Simulation summary

reaction MoO2(acac)2(g) + chd(g) → Mo(s) + C6H6(g) + 4 CH3CHO(g) + 2 CO(g), acac: acetylacetonate, chd: 1,3-cyclohexadiene by ωB97M(2) with measured sublimation enthalpies (remark: the same calculation in ωB97M-V missed its lab check) => ΔH_r at 298 K 3.54 eV